Calculated properties

At the PET-MAD-S 1.6 (machine-learned potential) level, MgSc2Ge2 (P4/mbm) (+0.75% shear strain between [001] and [110]) shows a strain energy of 0.240 meV/atom and a τ_shear of 0.526 GPa.
At the GGA-PBEsol level, Au1 Ba2 Ca1 (Pmmn) (-1.6% biaxial strain in the (100) plane) shows a V/N of 40.9 Å³/atom.
At the QSGW level, Br1 Sb1 Se1 (P6_3mc) shows a calculated E_g^dir of 1.909 eV.
According to AM05, higher manganese silicide Mn4Si7 (-1.6% uniaxial strain along [001]) (remark: doubtful) has an effective mass of electrons of 4.89 m0.
At the r²SCAN level, Ag2 I6 Mn1 (Fm-3m) shows a D_calc of 5.394 g/cm³, an average nearest-neighbor distance ⟨d_NN⟩ of 2.930 angstrom, a cell parameter a of 10.83 angstrom and a ⟨d⟩ from the Ag site to its 12 NNs of 3.830 angstrom.
At the r2SCAN+rVV10 level, ordered Ba0.5Sr0.5Tl2O2 (P2/m) shows a hole effective mass (harmonic mean over directions) of 0.600 m0.
According to GGA-PBEsol, Au1 Cu2 Pd6 Sn3 (Pmmm) has a V/N of 15.5 Å³/atom.
According to LDA+U, F6 K1 Mn1 V1 (P312) (-1% biaxial strain in the (0001) plane) has a net spin moment of 0.78 μB per atom.